HISS run on an O vacancy with added 2 H near the interface of SiO2 on Si(001) (model 2), 1.4 Å into the amorphous SiO2 from interface 1 (remark: one site in one model; not checked against measurements) finished: passivation energy relative to H2 molecules (negative if exothermic) with the Fermi level at Si midgap = -0.68 eV
HSE06 run on N on O's site with added H near the interface of amorphous Al2O3 on β-Ga2O3(-201), 3.3 Å into the β-Ga2O3 from interface 1 (remark: one site in one model; not checked against measurements) finished: passivation reaction energy (negative if exothermic) exchanging atoms with H2 molecules (Fermi level at mid-gap of β-Ga2O3) = -2.26 eV
HISS run on near-interface S–H complex (S on the Si site) in Si4O5N2/Si(001), 2.9 Å deep in Si, measured from interface 1 (remark: one site in one model; not checked against measurements) finished: passivation energy relative to H2 molecules (negative if exothermic) with the Fermi level at Si midgap = -0.81 eV
HISS run on O vacancy with added 2 H near the interface of La-doped HfO2/SiO2 on Si(001), interface 2, first SiO2/HfO2 contact, 0.2 Å inside a-HfO2 (remark: one site in one model; includes a wider rearrangement of the stack; a lower structure may be missing; not checked against measurements) finished: passivation energy relative to H2 molecules (negative if exothermic) with the Fermi level at Si midgap = 0.37 eV